Computed values

Ga₆As₄PSb in P1 | MACE-MPA-0 (machine-learned potential) | Voigt–Reuss–Hill shear modulus 22.32 GPa | modulus of elasticity (Hill average) 58.21 GPa | maximum phonon frequency at Γ (simulation cell) 257.1 1/cm | E_mix (ref. Ga₆P₅Sb and Ga₆As₅Sb, both Cm) 10.95 meV/atom | Poisson's ratio (Voigt–Reuss–Hill average) 0.304 | empirically predicted hardness H_V 3.371 GPa